Calculated properties

An O atom (bonded to 1 Ga and 2 Zn at 1.84 to 1.97 Å) in amorphous InGaZnO4 of low density (5.53 g/cm³) (defect-free, quenched sample 8) was studied in r²SCAN (remark: such values missed their lab check; a learned potential made the glass), where its ¹⁷O NMR quadrupolar coupling parameter C_Q equals 5.44 MHz and its EFG asymmetry parameter η equals 0.60.